Task: estimate the rev-vdW-DF2 result for Ag2In in Pnma.
Answer: electronic density of states near the Fermi level (within about 0.4 eV) 0.295 states/eV per atom

Q: What does DFT (PBEsol) give for the Ta(Ti) defect in orthorhombic CuPdRhTi in Pmmm, orthorhombic (1 in 8)?
A: The electronic density of states near the Fermi level (within about 0.4 eV) is 0.533 states/eV per atom.

Q: What does HSE06 hybrid DFT give for Mg6PtGa2 in P31m?
A: The electronic density of states near the Fermi level (within about 0.4 eV) is 0.297 states/eV per atom.

Task: estimate the DFT-LDA result for monoclinic Al4NiPt4Ru3 in Cm, monoclinic.
Answer: electronic density of states near the Fermi level (within about 0.4 eV) 0.749 states/eV per atom

Task: estimate the OFR2 result for Cd2Pt2SiGe in Pmc21.
Answer: electronic density of states near the Fermi level (within about 0.4 eV) 0.326 states/eV per atom

Task: estimate the DFT (PBEsol) result for tetragonal spinel nickel rhodite.
Answer: electronic density of states near the Fermi level (within about 0.4 eV) 0.605 states/eV per atom, spin polarisation near the Fermi level -65.19 % and maximum spin magnetic moment on a single atom 1.267 μ_B

Task: estimate the DFT (PBEsol) result for the neutral Rh(Fe) defect in tetragonal RhFeBaP2 in I-4m2, tetragonal (25-atom cell).
Answer: electronic density of states near the Fermi level (within about 0.4 eV) 0.506 states/eV per atom

Task: estimate the HSE06 hybrid DFT result for monoclinic AgBa2B2S6 in C2/m, monoclinic.
Answer: electronic density of states near the Fermi level (within about 0.4 eV) 0.076 states/eV per atom

Task: estimate the HSEsol result for Cd substituting for Zn (next to 1 Ni and 2 Zn) in La2NiZn3 in Pmm2 (1 in 12).
Answer: electronic density of states near the Fermi level (within about 0.4 eV) 0.599 states/eV per atom

Q: What does HISS+SOC give for tetragonal Al6VNb in P4/mmm, tetragonal?
A: The electronic density of states near the Fermi level (within about 0.4 eV) is 0.118 states/eV per atom.

Q: What does AM05 give for tetragonal Au3PdZr2 in P4mm, tetragonal?
A: The electronic density of states near the Fermi level (within about 0.4 eV) is 0.432 states/eV per atom.

Task: estimate the r2SCAN meta-GGA result for the neutral H(i) defect in tetragonal AgSrO2 in P4/mmm, tetragonal (32-atom cell).
Answer: electronic density of states near the Fermi level (within about 0.4 eV) 0.121 states/eV per atom

Q: What does mTASK give for cubic PtMgTe in F-43m, cubic?
A: The electronic density of states near the Fermi level (within about 0.4 eV) is 0.111 states/eV per atom.

Task: estimate the r2SCAN meta-GGA result for the neutral Vac(Ag) defect in monoclinic RhAg2SrF8 in P2/m, monoclinic (36-atom cell) (remark: doubtful).
Answer: electronic density of states near the Fermi level (within about 0.4 eV) 0.389 states/eV per atom, spin polarisation near the Fermi level -54.04 % and total magnetization of the cell 2 μ_B

Task: estimate the DFT (PBEsol) result for the S(Te) defect (site 2 of 3) in trigonal Pd2PtTe6 in P-3m1, trigonal (1 in 24).
Answer: electronic density of states near the Fermi level (within about 0.4 eV) 0.440 states/eV per atom

Task: estimate the DFT (PBEsol) result for the neutral Ni(Ir) defect in rhombohedral Al4NiRh2Ir in R-3m, rhombohedral (32-atom cell).
Answer: electronic density of states near the Fermi level (within about 0.4 eV) 0.490 states/eV per atom

Task: estimate the HSE12s result for a neutral Ni vacancy (next to 2 In, 6 Ni and 3 Sb) in Ni6In2BiSb in P-6m2 (30-atom cell).
Answer: electronic density of states near the Fermi level (within about 0.4 eV) 0.397 states/eV per atom

Q: What does r2SCAN meta-GGA give for tetragonal Ni2HfSi2 in I4/mmm, tetragonal?
A: The electronic density of states near the Fermi level (within about 0.4 eV) is 0.528 states/eV per atom.

Q: What does r2SCAN+SOC give for Nb substituting for V in VNi2Si3 in P-4m2 (1 in 4)?
A: The electronic density of states near the Fermi level (within about 0.4 eV) is 0.551 states/eV per atom.

Task: estimate the vdW-DF2 result for the neutral Vac(Pt) defect (14-fold site) in tetragonal Al4NiPt3 in P4/mmm, tetragonal (32-atom cell).
Answer: electronic density of states near the Fermi level (within about 0.4 eV) 0.350 states/eV per atom

Q: What does TM give for orthorhombic CuFe2Sc5 in Fmmm, orthorhombic?
A: The electronic density of states near the Fermi level (within about 0.4 eV) is 1.151 states/eV per atom.

Task: estimate the DFT (PBEsol) result for the neutral Zr(Nb) defect (site 2 of 2) in monoclinic CrNb4ZrC6 in P2/m, monoclinic (24-atom cell) (remark: not the ground state).
Answer: electronic density of states near the Fermi level (within about 0.4 eV) 0.401 states/eV per atom, spin polarisation near the Fermi level 12.49 %, total magnetization of the cell 3.255 μ_B and maximum spin magnetic moment on a single atom 1.613 μ_B

Q: What does MS-B86bl give for the As(In) defect in L12 InPt3 (6.25% As)?
A: The electronic density of states near the Fermi level (within about 0.4 eV) is 0.635 states/eV per atom.

Q: What does HSE06 hybrid DFT give for orthorhombic Ga2Fe3SiGe3 in Cmcm, orthorhombic?
A: The electronic density of states near the Fermi level (within about 0.4 eV) is 0.170 states/eV per atom.

Task: estimate the SOGGA11 result for the neutral C(i) defect in tetragonal GaBa in I4/mmm, tetragonal (64-atom cell).
Answer: electronic density of states near the Fermi level (within about 0.4 eV) 0.705 states/eV per atom

Task: estimate the DFT (PBEsol) result for monoclinic Fe2YLaCGe2 in Cm, monoclinic.
Answer: electronic density of states near the Fermi level (within about 0.4 eV) 0.565 states/eV per atom

Q: What does rev-vdW-DF2 give for triclinic MoNbS3Se in P1, triclinic?
A: The electronic density of states near the Fermi level (within about 0.4 eV) is 0.538 states/eV per atom.

Q: What does optPBE-vdW give for the neutral Ga(S) defect in tetragonal GaCu2BaS4 in I-42m, tetragonal (32-atom cell)?
A: The electronic density of states near the Fermi level (within about 0.4 eV) is 0.307 states/eV per atom.

Q: What does HSE12s give for tetragonal Rh12PtCo2 in I4/m, tetragonal?
A: The electronic density of states near the Fermi level (within about 0.4 eV) is 0.564 states/eV per atom, the spin polarisation near the Fermi level is -64.94 % and the maximum spin magnetic moment on a single atom is 2.556 μ_B.

Q: What does r2SCAN+SOC give for Ag2Cu2Al in P3m1?
A: The electronic density of states near the Fermi level (within about 0.4 eV) is 0.261 states/eV per atom.

Q: What does OFR2 give for the neutral Vac(Pd) defect (site 1 of 3) in tetragonal Pd4MgSr2Sb3 in P-4m2, tetragonal (30-atom cell)?
A: The electronic density of states near the Fermi level (within about 0.4 eV) is 0.450 states/eV per atom.

Q: What does r2SCAN+SOC give for the P(As) defect (5-fold site) in tetragonal Ni3Ca2As4 in P4mm, tetragonal (1 in 16)?
A: The electronic density of states near the Fermi level (within about 0.4 eV) is 0.516 states/eV per atom.